When InCdCsP2(100) (C2/m, #12) (d_slab = 13.7 Å) is calculated with HSE06, the ionization potential is 3.92 eV.
When Bi2ScNaO6 (R3, #146) is calculated with LDA, the calculated largest eigenvalue gap in the neighborhood of the Fermi level is 1.960 eV and the calculated highest occupied to lowest unoccupied eigenvalue gap is 0.780 eV.
When CdAg2GeSe3Te(010) (Cm, #8) (d_slab = 8.4 Å) is calculated with r2SCAN, the ionization potential is 5.85 eV.
We ran r2SCAN+rVV10 on the point defect Fe_Mn^{×} in Al2FeMn (I-4m2, #119) (36-atom supercell, elemental reference states) (remark: doubtful: it includes the strain energy of another functional's geometry) and found that its formation energy E_f is 0.16 eV.
When a neutral Sb-on-Ga antisite (next to 3 As and 3 Sb) in In4Ga3As2Sb5 (P1) (28-atom cell, from the pure elements) is calculated with HSE06 (remark: doubtful: it includes the strain energy of another functional's geometry), the formation energy E_f is 0.17 eV.
When a neutral Zn interstitial in Mg2Zn4S3Se3 (Pm) (24-atom cell, from the pure elements) is calculated with AM05 (remark: doubtful: it includes the strain energy of another functional's geometry), the formation energy E_f is 2.60 eV.
When the (010) surface of Pt6NiZn2 (Fmmm) (11.2 Å film) is calculated with r2SCAN, the density of states within about 0.2 eV of the Fermi energy is 0.723 states/eV per atom, the spin polarization P close to the Fermi level is -34.32 % and the largest local magnetic moment (spin contribution) is 1.104 μB.
When InRbPo (P2_1/m, #11) is calculated with r2SCAN, the density of states within about 0.4 eV of the Fermi energy is 0.079 states/eV per atom.
When a (110) thin film of ZrO2 (~7 Å thick, outermost Zr replaced by Hf) is calculated with HSE06@PBE, the calculated direct band gap is 5.248 eV.
We ran HSE06 on AuV8(110) (I4/mmm, #139) (d_slab = 6.3 Å) and found that its density of states within about 0.2 eV of the Fermi energy is 0.832 states/eV per atom.
When Zn2Co3Nb2 (R-3m, #166) is calculated with HSE06, the magnetic moment is 0.15 μB/atom.
We ran r2SCAN+D3(BJ) on the point defect H_i^{×} in ZnLa2Ge (Fm-3m, #225) (32-site supercell) and found that its density of states within about 0.4 eV of the Fermi energy is 0.616 states/eV per atom.
When the point defect Hf_Ta in 2H-TaSe2 (P6_3/mmc, #194) (1 out of 8) is calculated with r2SCAN+D3(BJ), the substitutional energy is -1.03 eV.
We ran HSE06 on the point defect Al_Pb (site 1 of 2) in CdPbSe2 (C2/m, #12) (1 out of 12) and found that its calculated largest eigenvalue gap in the neighborhood of the Fermi level is 1.027 eV and its calculated highest occupied to lowest unoccupied eigenvalue gap is 0.000 eV.
When IrRu3(11-20) (P-6m2, #187) (d_slab = 5.4 Å) is calculated with vdW-DF-cx, the density of states within about 0.2 eV of the Fermi energy is 1.483 states/eV per atom.
When Hg substituting for In (site 3 of 3) in Au4In5Sn3 (I-42m) (20% Hg) is calculated with PBEsol, the density of states within about 0.4 eV of the Fermi energy is 0.323 states/eV per atom.
We ran LDA on the point defect v_Ag^{×} (site 2 of 2) in AgPS4 (P-1, #2) (36-site supercell) and found that its cell spin magnetic moment is 0.999 μB and its largest local magnetic moment (spin contribution) is 0.343 μB.
We ran r2SCAN on Zn2Rh2Mg(100) (P4/mbm, #127) (d_slab = 3.4 Å) and found that its workfunction is 4.30 eV.
When Ru3Sc4Si(110) (P4/mmm, #123) (d_slab = 9.1 Å) is calculated with HSE06, the calculated VBM–CBM gap is 0.00 eV.
When the point defect He_i^{×} in Pd4Yb3 (R-3, #148) (Pd-rich limit, 28-atom supercell) is calculated with r2SCAN (remark: doubtful: it includes the strain energy of another functional's geometry), the formation energy E_f is 1.71 eV.
We ran r2SCAN+SOC on the point defect Nb_Mo in ordered TaW0.5Mo0.5 (F-43m, #216) (1 out of 8) and found that its substitutional energy is 0.22 eV.
When the (10-10) surface of CsKNa2Te2 (P-3m1) (18.5 Å film) is calculated with mBEEF, the calculated direct band gap is 1.669 eV.
We ran HSE06 on ordered GaAs0.5Sb0.5(110) (Pmn2_1, #31) (d_slab = 8.1 Å) and found that its electron affinity χ is 3.91 eV.
When the point defect H_i^{×} in PtHf10Sb5 (C2, #5) (32-site supercell) is calculated with HSE06, the density of states within about 0.4 eV of the Fermi energy is 0.434 states/eV per atom.
When the point defect Pd_Cu in Cu3AsS4 (P-43m, #215) (16.7% Pd substitution) is calculated with r2SCAN, the density of states within about 0.4 eV of the Fermi energy is 0.399 states/eV per atom.
When Y substituting for Nb in AlB2-type NbB2 (P6/mmm) (1 in 8) is calculated with r2SCAN, the density of states within about 0.4 eV of the Fermi energy is 0.310 states/eV per atom.
We ran optPBE-vdW on Pt2RuSc3(110) (P4/mmm, #123) (d_slab = 4.6 Å) (remark: doubtful: it includes the strain energy of another functional's geometry) and found that its specific surface energy is 1.57 J/m^2.
We ran r2SCAN on ordered In0.8Ga0.2As0.8Sb0.2(100) (I-4m2, #119) (d_slab = 4.3 Å) and found that its electron affinity χ is 4.00 eV.
We ran optB88-vdW on a neutral P-on-Sb antisite (next to 4 Ga) in Ga3AlP2Sb2 (Pm) (32-atom cell, from the pure elements) (remark: doubtful: it includes the strain energy of another functional's geometry) and found that its formation energy E_f is -0.87 eV.
When the point defect Al_Ti^{×} (next to 3 Al, 3 Ni, 5 Ru and 3 Ti) in AlNiRu2Ti2 (P3m1, #156) (36-atom supercell, elemental reference states) is calculated with r2SCAN+rVV10+SOC (remark: doubtful: it includes the strain energy of another functional's geometry), the formation energy E_f is -0.38 eV.
We ran PET-OMat-S (machine-learned potential) on RuCo3Ta2 (R-3m, #166) and found that its atomic volume is 13.4 A^3/atom.
When a (110) thin film of AgAu8 (≈12-Å-thick layer, film plane {100} in the underlying cubic frame) is calculated with r2SCAN, the density of states within about 0.2 eV of the Fermi energy is 0.291 states/eV per atom.